Calculations on Ca3Pd4Al4 (I-42m) with optB88-vdW yield an electronic DOS in a window of about ±0.4 eV centered on the Fermi energy of 0.477 states/eV per atom.
With SCAN+rVV10, we obtain for Hf4Ti2CN5 (P1) an electronic DOS in a window of about ±0.4 eV centered on the Fermi energy of 0.308 states/eV per atom.
Calculations on the (0 1 0) surface of CsClF$_{2}$ (C2/m, monoclinic) (t$_{film}$ = 12.1 Å) with HSE06 yield a calculated VBM–CBM gap of 5.4 eV.
Calculations on the (001) surface of cotunnite PbCl2 (Pnma) (10.0 Å film) with TASK yield an ionization potential of 7.6 eV.